First-principles data

PBEsol predicts that Bi_Pt at the 60° 1/2⟨110⟩ dislocation in platinum (Fm-3m) (Burgers vector 1/2⟨110⟩, line along ⟨110⟩, glide plane (111), one defect per 8.3 Å of line) has a distance from Bi to its nearest atom (in the bulk) of 2.79 Å and a Löwdin charge of Bi (in the bulk) of 0.09 e.